| Formula | Symmetry | Case | Functional | Volume [Å³/atom] |
|---|---|---|---|---|
| SnSiGe2 | Pmm2 | -1.6% uniaxial strain along [100] | SCAN+rVV10 | 24 |